First-principles data

Calculations on Fe₂VSe₄ in Cm with r2SCAN yield a nearest neighbours (Fe–Se) of 2.41 Å and a nearest neighbours (V–Se) of 2.47 Å.